Simulation summary

We ran PBE on cubic PbZrO3 (space group Pm-3m) (started as Pm-3m) and found that its relative total energy (P4mm phase taken as zero) is 38.23 meV atom⁻¹.

We ran PBE+U on cubic SrTiO3 (started as Pm-3m) (remark: doubtful: it includes the strain energy of another functional's geometry) and found that its relative total energy (P4mm phase taken as zero) is 0.08 meV atom⁻¹.

When AgBiO2 (space group No. 12) is calculated with r2SCAN (remark: doubtful: it includes the strain energy of another functional's geometry), the relative total energy (P4mm phase taken as zero) is -178.8 meV atom⁻¹.

When KNbO3 (space group Pm-3m) is calculated with MACE-MPA-0+D3(BJ) (machine-learned potential), the relative total energy (P4mm phase taken as zero) is 6.06 meV atom⁻¹.

When L10 NiFe (space group No. 123) (started as P4/mmm) is calculated with PW91 (remark: doubtful: it includes the strain energy of another functional's geometry), the relative total energy (P4mm phase taken as zero) is -25.37 meV atom⁻¹.

When cubic perovskite PbTiO3 (started as Pmmm) is calculated with RPBE (remark: doubtful: it includes the strain energy of another functional's geometry), the relative total energy (P4mm phase taken as zero) is 37.96 meV atom⁻¹.

When cubic perovskite BaTiO3 is calculated with MACE-MPA-0+D3(BJ) (machine-learned potential), the relative total energy (P4mm phase taken as zero) is 4.51 meV atom⁻¹.

When BiScO3 (space group R3m) is calculated with SCAN (remark: doubtful: it includes the strain energy of another functional's geometry), the relative total energy (P4mm phase taken as zero) is -72.15 meV atom⁻¹.

We ran PBEsol on Ba2SnTiO6 (space group No. 225) and found that its relative total energy (P4mm phase taken as zero) is -2.84 meV atom⁻¹.

When AgIn (space group No. 99) (started as Cmm2) is calculated with PBE, the relative total energy (P4mm phase taken as zero) is 0.00 meV atom⁻¹.

When PdPtGe2 (space group No. 26) is calculated with PBE (remark: doubtful: it includes the strain energy of another functional's geometry), the relative total energy (P4mm phase taken as zero) is -68.99 meV atom⁻¹.